Computed values

Q: What does PBEsol give for WAu₄ in R3̄m, No. 166?
A: The bulk modulus B is 200 GPa.